Calculated properties

At the ωB97M-V//r²SCAN+rVV10 level, the reaction (O)2AlMe* + H2O → (O)2Al(OH)* + CH4 (co-reactant's ligand exchange; following O-H* + AlMe3 → O-AlMe2* + CH4 and then O-H* + O-AlMe2* → (O)2AlMe* + CH4; the grafted Al is bonded to two O and one OH of the surface) on hydroxylated (0001) surface of α-Al2O3 with a bridging OH density of 15.3 nm⁻² (1.37 nm² surface cell) (remark: not checked against measurements) shows a precursor-state adsorption energy before reaction (negative = bound) of -0.64 eV, an energy of reaction between isolated reactants and isolated products of -1.50 eV, an E_rxn with the gaseous product still adsorbed, relative to the separated reactants of -1.70 eV and a desorption energy of the volatile product of 0.19 eV.
At the harmonic transition-state theory on RPBE//rev-vdW-DF2 level, the reaction Si3H8* → SiH3SiH2SiH2* + H* on Si-terminated Mo3Si(110) precovered with 7.4 Br per nm² (1.35 nm² cell) (remark: the layer rearranges into a higher form than its reference, and a lower one may exist; only an estimate, as no saddle converged) shows a log10 of the reverse rate constant in s⁻¹ at 300 °C, per site at unit coverages of 4.2 and a base-10 logarithm of the reaction probability per incident gas molecule at 300 °C, if not blocked by the layer of -25.9.
According to r²SCAN+rVV10, the band of the C-H stretch of CH3 bonded to N (one mode per cell) at the reacting site after the step SiMe3(NMe2) → SiMe3* + NMe2* on siloxane-terminated α-quartz SiO2(0001) (cell area 1.4 nm²) (remark: such values missed their lab check in r2SCAN+rVV10; the product may have lower forms) has a harmonic frequency of 3180 1/cm, a Morse-corrected vibrational frequency of 3057 1/cm and a harmonic wavenumber after deuteration (H → D) of 2349 1/cm.
At the hybrid DFT (HSE06) level, interstitial B in Bi3SbTe6 [R-3m] (atomically ordered alloy, each species in equilibrium with its pure elemental phase) (remark: a lower state may be missing; not checked against measurements) shows an energy of defect formation with the Fermi level at the gap centre of 2.01 eV, a preferred defect charge q with the electron chemical potential at mid-gap of 3 e, an E_f(q = +3, E_F = E_VBM) of 0.93 eV and an E_f(q = +1, E_F = E_VBM) of 1.69 eV.